DFT results

Formula; Space group; Case; Theory; Remark; Result
excess Rh atom in non-crystalline Si3N4; -; ensemble mean over amorphous models, lowest-energy site in each; HSE06 on r2SCAN geometries; "not checked against measurements; a learned potential made the glass; the guest binds to a flaw of the glass in some cells"; "charge-state transition level (2+/+) referenced to the VBM 0.66 eV; charge-state transition level (+/0) referenced to the VBM 1.94 eV; acceptor ionization energy (0/-) 2.13 eV"
excess Fe atom in non-crystalline SiO2; -; ensemble mean over amorphous models, lowest-energy site in each; r²SCAN; "not checked against measurements; a learned potential made the glass"; "charge-state transition level (2+/+) referenced to the VBM 2.57 eV; charge-state transition level (+/0) referenced to the VBM 3.52 eV; acceptor ionization energy (0/-) 5.24 eV"
diamond (carbon); -; (Al_C + Vac_C) complex, minimum-energy configuration at every charge state; HSE06; -; "charge-state transition level (-/2-) referenced to the VBM 2.87 eV; ∂(ε(-1/-2) − E_VBM)/∂P 1 meV/GPa; pressure dependence of the (-1/-2) level depth below E_C, d(E_C − E_T)/dP 4 meV/GPa"
interstitial O in amorphous In-Ga-O with an In/Ga atomic ratio of 1/2; -; site with a peroxo group for q = 0, binding Ga (1.95 Å) and In (2.25 Å) through one O, Ga (1.97 Å) and In (2.30 Å) through the other; HSE06 (relaxed in HSE06); "a learned potential made the glass; not checked against measurements, and a related check on crystals missed; one site in one model; includes a lasting rearrangement of the glass"; charge-state transition level (0/2-) referenced to the VBM 1.61 eV
Cl on N's site in free-standing monolayer h-BN; -; -; rev-vdW-DF2; such values missed their lab check; "charge-state transition level (2+/+) referenced to the VBM -0.89 eV; position of the +2/+1 defect transition level relative to E_vac -6.86 eV; charge-state transition level (+/0) referenced to the VBM -0.55 eV; position of the +1/0 defect transition level relative to E_vac -6.52 eV; acceptor ionization energy (0/-) 4.45 eV; position of the 0/-1 defect transition level relative to E_vac -1.52 eV"
molybdenite (molybdenum disulfide); P6_3/mmc; Co_Mo center; r2SCAN+rVV10 with HSE06 band edges; "less sure for a partly filled d or f shell; a charge may not be stable; this method missed its lab check"; "charge-state transition level (+/0) referenced to the VBM 0.06 eV; donor ionization energy (+/0) 1.42 eV"
Bi on Cl's site in free-standing monolayer BiOCl; -; -; dielectric-dependent range-separated hybrid r2SCAN; such values missed their lab check; "charge-state transition level (2+/+) referenced to the VBM 2.38 eV; charge-state transition level (2+/+) under the CBM 2.56 eV; position of the +2/+1 defect transition level relative to E_vac -6.43 eV; charge-state transition level (+/0) referenced to the VBM 2.96 eV; donor ionization energy (+/0) 1.98 eV; position of the +1/0 defect transition level relative to E_vac -5.85 eV"
α-Al2O3; R-3c; interstitial Rh, net spin 1 μB at charge 0 and 0 μB at charge -1; r²SCAN; this method missed its lab check; "acceptor ionization energy (0/-) 4.97 eV; charge-state transition level (0/-) under the CBM 2.19 eV"
monoclinic hafnium oxide; P2_1/c; (N_O + H_i) complex, minimum-energy configuration at every charge state; r²SCAN; "the pair may not be bound; its two charges lie on unlike sites or axes; not checked against measurements"; "charge-state transition level (0/2-) referenced to the VBM 3.78 eV; ∂(ε(0/-2) − E_VBM)/∂P 21 meV/GPa; pressure dependence of the (0/-2) level depth below E_C, d(E_C − E_T)/dP -15 meV/GPa"
β-gallium oxide; C2/m; Se_O center, Wyckoff letter i, multiplicity 4, bonded to 3 Ga, mean bond length 1.91 Å; G0W0 from r2SCAN + r2SCAN relaxation energies; "the host's gap may be too narrow; not converged with the cell's size; not checked against measurements"; charge-state transition level (2+/0) referenced to the VBM 1.88 eV
wurtzite GaN; P63mc; B on Ga's site next to interstitial N, in its lowest form at each charge; r²SCAN; not checked against measurements; "charge-state transition level (+/0) referenced to the VBM 0.95 eV; ∂(ε(+1/0) − E_VBM)/∂P -9 meV/GPa; pressure dependence of the (+1/0) level depth below E_C, d(E_C − E_T)/dP 44 meV/GPa"
polar orthorhombic zirconia; -; Pd_Zr center; DD-RSH-CAM; less sure for a partly filled d or f shell; "charge-state transition level (+/0) referenced to the VBM 1.74 eV; donor ionization energy (+/0) 4.73 eV; acceptor ionization energy (0/-) 2.40 eV; charge-state transition level (0/-) under the CBM 4.07 eV; charge-state transition level (-/2-) referenced to the VBM 2.81 eV; charge-state transition level (-/2-) under the CBM 3.66 eV"
beta-silicon nitride; P6_3/m; O_i center; r2SCAN with HSE06 band edges; "a lower state may be missing; the host's gap may be too narrow"; "acceptor ionization energy (0/-) 2.38 eV; charge-state transition level (0/-) under the CBM 3.39 eV; charge-state transition level (-/2-) referenced to the VBM 2.72 eV; charge-state transition level (-/2-) under the CBM 3.04 eV"
zinc-blende GeSi; -; Li_i center; DD-RSH-CAM + a hydrogenic model with r2SCAN's band mass; "a lower state may be missing; this method missed its lab check"; "charge-state transition level (+/0) referenced to the VBM 0.99 eV; donor ionization energy (+/0) 0.02 eV"
2H-WSe2; P63/mmc; Au on W's site; DD-RSH-CAM; "spin-orbit coupling matters here, and is left out; less sure for a partly filled d or f shell"; "charge-state transition level (+/0) referenced to the VBM 0.25 eV; donor ionization energy (+/0) 1.26 eV; acceptor ionization energy (0/-) 0.87 eV; charge-state transition level (0/-) under the CBM 0.64 eV"
zinc-blende cadmium sulfide; F-43m; Ti_Cd center; DD-RSH-CAM; "less sure for a partly filled d or f shell; this method missed its lab check"; "charge-state transition level (2+/+) referenced to the VBM 0.85 eV; charge-state transition level (2+/+) under the CBM 1.83 eV; charge-state transition level (+/0) referenced to the VBM 2.13 eV; donor ionization energy (+/0) 0.55 eV"
3C-silicon carbide; -; Sr_Si center; HSE06; -; "charge-state transition level (2+/+) referenced to the VBM 0.46 eV; charge-state transition level (2+/+) under the CBM 1.77 eV; charge-state transition level (+/0) referenced to the VBM 0.89 eV; donor ionization energy (+/0) 1.34 eV; acceptor ionization energy (0/-) 1.59 eV; charge-state transition level (0/-) under the CBM 0.63 eV"
cubic aluminum antimonide (AlSb); F-43m; Mg_i center; HSE06; "a lower state may be missing; the guest may have taken a host atom's site; spin-orbit coupling matters here, and is left out; this method missed its lab check"; "charge-state transition level (2+/0) referenced to the VBM 0.91 eV; charge-state transition level (2+/0) under the CBM 0.85 eV"
quartz (silica); P3_221; Al_Si center, minimum-energy configuration at every charge state; HSE06; not checked against measurements; "acceptor ionization energy (0/-) 1.31 eV; ∂(ε(0/-1) − E_VBM)/∂P 9 meV/GPa; pressure dependence of the (0/-1) level depth below E_C, d(E_C − E_T)/dP 96 meV/GPa"
ferroelectric lithium niobate; -; Si_O center; HSE06; the host's gap is unsure; "charge-state transition level (4+/2+) referenced to the VBM 4.31 eV; charge-state transition level (4+/2+) under the CBM 0.92 eV; charge-state transition level (2+/+) referenced to the VBM 4.34 eV; charge-state transition level (2+/+) under the CBM 0.89 eV; charge-state transition level (+/-) referenced to the VBM 4.72 eV; charge-state transition level (+/-) under the CBM 0.51 eV"
extra Sr atom in fluorosilicate glass (SiOF) with 7% F; -; ensemble mean over amorphous models, lowest-energy site in each; r²SCAN; "not checked against measurements; the glass is a bond-switching model"; charge-state transition level (2+/0) referenced to the VBM 4.18 eV
Sb-for-Ge substitution in suspended single-layer GeSe with puckered (phosphorene-like) structure; -; -; r2SCAN+rVV10; "one charge is never the lowest in HSE06 (negative U); such values missed their lab check"; "charge-state transition level (+/0) referenced to the VBM 0.80 eV; donor ionization energy (+/0) 0.81 eV; position of the +1/0 defect transition level relative to E_vac -4.19 eV; acceptor ionization energy (0/-) 0.98 eV; charge-state transition level (0/-) under the CBM 0.62 eV; position of the 0/-1 defect transition level relative to E_vac -4.00 eV"
wurtzite ZnO; P63mc; N on O's site next to a vacancy of O, in its lowest form at each charge; DD-r2SCAN; "its two charges lie on unlike sites or axes; not checked against measurements"; "charge-state transition level (+/-) referenced to the VBM 2.53 eV; ∂(ε(+1/-1) − E_VBM)/∂P -61 meV/GPa; pressure dependence of the (+1/-1) level depth below E_C, d(E_C − E_T)/dP 76 meV/GPa"
tungstenite (tungsten disulfide); P6_3/mmc; Cr_i center; r2SCAN+rVV10 with HSE06 band edges; "a lower state may be missing; less sure for a partly filled d or f shell; a charge may not be stable"; "charge-state transition level (2+/+) referenced to the VBM 0.05 eV; charge-state transition level (2+/+) under the CBM 1.53 eV"